CAM-B3LYP predicts that Pb at the Sr position (Pb_Sr) (site 2 of 2) in orthorhombic Ba3Sr4O7 (space group No. 71) (1 of 8 replaced) has a calculated widest gap near the Fermi level of 6.755 eV and a calculated gap between filled and empty levels of 6.755 eV.
PBEsol predicts that Ti4VBi2 (space group I4/mcm) has a volume of 19.7 Å³/atom.
r2SCAN gives a neutral Ba vacancy in BaTiH4 (space group R-3m) (42-atom cell, from the pure elements) (remark: doubtful: the cells may differ in a second way, such as a distortion that only some of them made, so their differences needn't come from the stated change) a formation energy of -3.21 eV.
HSE06 gives the (11-20) surface plane of rhombohedral CdInPSe (space group No. 160) (t_film = 10.5 Å) a calculated smallest direct gap of 1.908 eV.
PET-OMAD-S (machine-learned potential) gives a neutral Mg interstitial (Mg_i) in monoclinic MgPb3SnS5 (space group No. 8) (vs. pure elements, 30 atoms/cell) a formation energy of 0.60 eV.
HSE06 predicts that monoclinic FeTa2O6 (space group No. 12) has a calculated band gap of 3.42 eV.
MACE-MPA-0 (machine-learned potential) gives MgAuIn (space group F-43m) a volume of 23.4 Å³/atom.
HSE06 gives the (100) surface plane of orthorhombic Hf2B3 (space group No. 63) (t_film = 5.2 Å) a density of states within about 0.2 eV of the Fermi level of 0.398 states/eV per atom.
rVV10 predicts that the (001) surface plane of monoclinic CsO3 (space group No. 14) (t_film = 7.7 Å) (remark: doubtful: the cells may differ in a second way, such as a distortion that only some of them made, so their differences needn't come from the stated change) has an ionization potential of 4.11 eV.
PBEsol gives the (110) surface of MgHfIr2 (space group Fm-3m) (11.2 Å film) a work function of 4.47 eV.
TM gives the (010) surface plane of monoclinic CaBiO3 (space group No. 14) (t_film = 6.0 Å) an ionization potential of 5.60 eV.
PBEsol predicts that triclinic GeCr2VSe4S2 (space group No. 1) has a formation energy of -0.50 eV/atom.